According to r2SCAN, silver indium selenide (space group #166) (remark: may be too low, without LO-TO splitting) has a phonon cut-off frequency ν_max of 202 cm⁻¹.
According to r2SCAN, MgCd2S3 (space group #36) has a phonon cut-off frequency ν_max of 378 cm⁻¹, a frequency of the uppermost LO branch as q → 0 of 378 cm⁻¹, a first moment of the normalized phonon density of states of 198 cm⁻¹, a Debye temperature from the mean lattice vibrational frequency of 380 K, a max. phononic bandgap width of 35 cm⁻¹ and a zero-point energy (ZPE) of 36.8 meV/atom.
At the r2SCAN+rVV10 level, Cs2Au2TiTe4 (space group #21) shows a phonon cut-off frequency ν_max of 280 cm⁻¹, a frequency of the uppermost LO branch as q → 0 of 275 cm⁻¹, a first moment of the normalized phonon density of states of 100 cm⁻¹, a Debye temperature from the mean lattice vibrational frequency of 191 K, a max. phononic bandgap width of 104 cm⁻¹ and a zero-point energy (ZPE) of 18.5 meV/atom.
According to r2SCAN, BaPd(PO4)2 (space group #148) has a phonon cut-off frequency ν_max of 1122 cm⁻¹, a frequency of the uppermost LO branch as q → 0 of 1122 cm⁻¹, a first moment of the normalized phonon density of states of 471 cm⁻¹, a Debye temperature from the mean lattice vibrational frequency of 903 K, a max. phononic bandgap width of 266 cm⁻¹ and a zero-point energy (ZPE) of 87.6 meV/atom.
At the r2SCAN+rVV10 level, Cs2SnSbH (space group #11) shows a phonon cut-off frequency ν_max of 1494 cm⁻¹ and a frequency of the uppermost LO branch as q → 0 of 1493 cm⁻¹.
According to r2SCAN+rVV10, Ba4O3 (space group #215) has a phonon cut-off frequency ν_max of 354 cm⁻¹, a frequency of the uppermost LO branch as q → 0 of 351 cm⁻¹, a first moment of the normalized phonon density of states of 163 cm⁻¹, a Debye temperature from the mean lattice vibrational frequency of 312 K, a max. phononic bandgap width of 64 cm⁻¹ and a zero-point energy (ZPE) of 30.2 meV/atom.
According to r2SCAN+rVV10, CuIn2PSe2 (space group #119) (remark: may be too low, without LO-TO splitting) has a phonon cut-off frequency ν_max of 333 cm⁻¹.
At the r2SCAN+rVV10 level, In3GaSb4 (space group P-43m) (remark: may be too low, without LO-TO splitting) shows a phonon cut-off frequency ν_max of 205 cm⁻¹.
At the r2SCAN level, GeB3 (space group #74) shows a phonon cut-off frequency ν_max of 1051 cm⁻¹, a frequency of the uppermost LO branch as q → 0 of 1050 cm⁻¹, a first moment of the normalized phonon density of states of 575 cm⁻¹, a Debye temperature from the mean lattice vibrational frequency of 1103 K, a max. phononic bandgap width of 36 cm⁻¹ and a zero-point energy (ZPE) of 106.9 meV/atom.
At the r2SCAN level, tetragonal palladium oxide (remark: may be too low, without LO-TO splitting) shows a phonon cut-off frequency ν_max of 636 cm⁻¹.
According to r2SCAN+U, MnPdTeO6 (space group #163) has a phonon cut-off frequency ν_max of 673 cm⁻¹, a first moment of the normalized phonon density of states of 390 cm⁻¹, a Debye temperature from the mean lattice vibrational frequency of 748 K, a max. phononic bandgap width of 119 cm⁻¹, a zero-point energy (ZPE) of 72.5 meV/atom and a specific heat at constant volume at 298 K of 0.427 J g⁻¹ K⁻¹.
According to r2SCAN+rVV10, triclinic niobium trisulfide has a phonon cut-off frequency ν_max of 590 cm⁻¹, a frequency of the uppermost LO branch as q → 0 of 581 cm⁻¹, a first moment of the normalized phonon density of states of 267 cm⁻¹, a Debye temperature from the mean lattice vibrational frequency of 513 K, a max. phononic bandgap width of 163 cm⁻¹ and a zero-point energy (ZPE) of 49.7 meV/atom.
At the r2SCAN level, CuAsTe (space group #62) (remark: may be too low, without LO-TO splitting) shows a phonon cut-off frequency ν_max of 247 cm⁻¹.
According to r2SCAN, TiGeO4 (space group #119) has a phonon cut-off frequency ν_max of 846 cm⁻¹, a frequency of the uppermost LO branch as q → 0 of 846 cm⁻¹, a first moment of the normalized phonon density of states of 423 cm⁻¹, a Debye temperature from the mean lattice vibrational frequency of 812 K, a max. phononic bandgap width of 10 cm⁻¹ and a zero-point energy (ZPE) of 78.7 meV/atom.
According to r2SCAN+rVV10, Rb3FeS3 (space group Cmce) (remark: has imaginary modes) has a phonon cut-off frequency ν_max of 379 cm⁻¹ and a frequency of the uppermost LO branch as q → 0 of 379 cm⁻¹.
According to r2SCAN, gold(I) sulfide (space group #224) has a phonon cut-off frequency ν_max of 405 cm⁻¹, a first moment of the normalized phonon density of states of 170 cm⁻¹, a Debye temperature from the mean lattice vibrational frequency of 327 K, a max. phononic bandgap width of 205 cm⁻¹, a zero-point energy (ZPE) of 31.7 meV/atom and a specific heat at constant volume at 298 K of 0.160 J g⁻¹ K⁻¹.